Sc4YInN6 (C2/m) | PBEsol | mean distance from the Y site to its 6 nearest neighbours: 2.335 Å
M'-yttrium orthotantalate | PBE | mean distance from the Y site to its 6 nearest neighbours: 2.327 Å